- Mg₃Ir₂RhGa₃(101̄0) surface (P6̄2m), thickness t = 12.6 Å: MS1 density of states N(E) averaged over approximately EF ± 0.2 eV 0.381 states/eV per atom
- TiW₂(110) surface (I4/mmm), thickness t = 11.1 Å: HSE06 density of states N(E) averaged over approximately EF ± 0.2 eV 0.643 states/eV per atom
- NaZrS2 (R-3m): HSE06 density of states N(E) averaged over approximately EF ± 0.2 eV 0.327 states/eV per atom, mean Fermi velocity ⟨vF⟩ 6.217 10⁵ m/s
- BaNi₂Ge(112̄0) surface (R3̄m), thickness t = 8.2 Å: PBEsol (remark: doubtful) density of states N(E) averaged over approximately EF ± 0.2 eV 0.816 states/eV per atom
- NiCu(001) surface (I4₁/amd), thickness t = 15.7 Å: HLE17 density of states N(E) averaged over approximately EF ± 0.2 eV 0.836 states/eV per atom, spin polarization around the Fermi energy -45.99 %, maximum spin magnetic moment on a single atom 0.378 μB
- Ru₂AuAl₃(110) surface (P4/mmm), thickness t = 10.9 Å: HSE06 density of states N(E) averaged over approximately EF ± 0.2 eV 0.198 states/eV per atom
- Co4AgSe8 (F-43m), (001) surface, 14.9 Å film: r2SCAN+rVV10 density of states N(E) averaged over approximately EF ± 0.2 eV 0.482 states/eV per atom
- Ti5ZnGa2 (I4/mmm), (100) surface, 7.9 Å film: PBEsol density of states N(E) averaged over approximately EF ± 0.2 eV 1.199 states/eV per atom
- LuIrSn (P6̄2m): HSE12 density of states N(E) averaged over approximately EF ± 0.2 eV 0.414 states/eV per atom
- IrCu (C2/m): vdW-DF density of states N(E) averaged over approximately EF ± 0.2 eV 1.073 states/eV per atom
- LaMn₃Ge₂(101̄0) surface (P6₃/mmc), thickness t = 10.5 Å: r2SCAN (remark: doubtful: the cell isn't fully relaxed) density of states N(E) averaged over approximately EF ± 0.2 eV 0.597 states/eV per atom, spin polarization around the Fermi energy -18.60 %, maximum spin magnetic moment on a single atom 4.360 μB
- BaRuRhP2 (I-4m2): TASK density of states N(E) averaged over approximately EF ± 0.2 eV 0.244 states/eV per atom
- Y₃Ru₂Au(110) surface (P4/mmm), thickness t = 7.2 Å: LDA density of states N(E) averaged over approximately EF ± 0.2 eV 1.097 states/eV per atom
- NbCo₃Al₂(101) surface (P4/mmm), thickness t = 10.6 Å: HSE06 density of states N(E) averaged over approximately EF ± 0.2 eV 0.315 states/eV per atom
- LaIrRhSnP (P4/nmm), (100) surface, 6.2 Å film: HSE06 density of states N(E) averaged over approximately EF ± 0.2 eV 0.375 states/eV per atom
- MoIr2, (001) film, about 11 Å thick ({0001} on the underlying hexagonal axes), with Rh for the outermost Ir: TM density of states N(E) averaged over approximately EF ± 0.2 eV 0.981 states/eV per atom